- cubic calcium ruthenium trioxide (space group Pm-3m, No. 221): hybrid DFT (HSE06) net magnetic moment 0.40 μB per atom
- orthorhombic AlCu6Ti5 (space group Immm, No. 71): hybrid DFT (HSE06) net magnetic moment 0.43 μB per atom
- hexagonal AlGaNp (space group P6/mmm, No. 191), (0001) plane strained biaxially by +2.4%: HISS (remark: doubtful: the cells may be in different spin or electronic states, so their differences needn't come from the stated change) net magnetic moment 1.44 μB per atom
- tetragonal CdMnPSr (space group P4/nmm, No. 129), at the lattice parameters of SrMnZnP: hybrid DFT (HSE06) net magnetic moment 1.15 μB per atom
- FeCoPtAu5 (space group Pmm2): DFT (PBEsol) net magnetic moment 0.63 μB per atom
- orthorhombic Co4RuSi5 (space group Cmmm, No. 65): MVS net magnetic moment 0.30 μB per atom
- tetragonal Ga2MnPt (space group P4/mmm, No. 123): MS-B86bl (remark: not the ground state) net magnetic moment 0.61 μB per atom
- cubic MoRu (space group Pm-3m, No. 221): SCAN net magnetic moment 0.50 μB per atom
- orthorhombic Ba2MnSe4 (space group Fmmm, No. 69), uniaxial [100] strain of -2%: DFT (r2SCAN) (remark: not the ground state) net magnetic moment 0.00 μB per atom
- hexagonal AgCo7 (space group P-6m2, No. 187): BEEF-vdW net magnetic moment 1.45 μB per atom
- tetragonal Fe3Pt (space group P4/mmm, No. 123): hybrid DFT (HSE06) net magnetic moment 2.44 μB per atom [experiment: Fe3Pt (Cu3Au (L1_2) type, ordered, Pm-3m): saturation moment per atom 2.2 μB (extrapolated to 0 K, magnetization)]
- rhombohedral CrMoO6V2 (space group R3, No. 146): DFT (PBEsol) net magnetic moment 0.07 μB per atom